First-principles data

According to DFT (r2SCAN), La2Ru4GeSb3 (space group P-4m2) has a D_calc of 8.873 g/cc, a nearest-neighbor distance averaged over all atoms of 2.746 Å, a cell parameter a of 4.511 Å, a lattice constant c of 10.30 Å and a Ru-site bond distance averaged over the first neighbor shell of 2.594 Å.
At the DFT (r2SCAN) level, InB6N4As3 (space group Imm2) (-0.8% biaxial strain in the (010) plane) shows a near-Fermi-level density of states (DOS, window half-width ≈ 0.4 eV) of 0.056 states/eV per atom, an E_strain of 2.121 meV atom⁻¹ and a mean biaxial stress (tension positive) of -3.877 GPa.
According to DFT (PBEsol), Sr₃Mn₂FeO₉ (space group P3m1) has a formation energy of -2.2 eV atom⁻¹.
At the hybrid DFT (HSE06) level, Hg₃SbI₃ (space group Pm) shows a computed minimum direct band gap of 0.973 eV and a hole eff. mass (directional harmonic avg.) of 0.141 m0.
According to DFT (r2SCAN), Mg₃Hg₃Se₅Te (space group C2/m) has an average volume per atom of 23 A^3/atom.
According to DFT (PBEsol), Ir₂AgRu₄ (space group Imm2) (at 6 gigapascals) has an average volume per atom of 14 A^3/atom.
At the vdW-DF2 level, Mg3Cd2HgTe6 (space group Cm) (-1.5% uniaxial strain along [100]) shows an electron effective mass of 0.09 m0.
At the vdW-DF2 level, A15 Nb₃Si (-1.2% equibiaxial strain in (111)) shows a near-Fermi-level density of states (DOS, window half-width ≈ 0.2 eV) of 1.329 states/eV per atom.
At the hybrid DFT (HSE06) level, W₃MoO₁₂ (space group I4mm) (-1.2% axial strain in the [100] direction) shows an average volume per atom of 14 A^3/atom.
At the DFT (PBEsol) level, Co5Cu (space group P2/m) shows a minimum first-shell distance around Co of 2.410 Å and a maximum first-shell Co–neighbour separation r_max of 2.496 Å.
At the DFT (PBEsol) level, MnFe₅PtNi (space group Amm2) shows a net magnetic moment μ of 2.2 Bohr magnetons per atom.
According to DFT (r2SCAN), Sc₃Co₂Zn (space group P4/mmm) (moments aligned ferromagnetically) has a net magnetic moment μ of 0.1 Bohr magnetons per atom.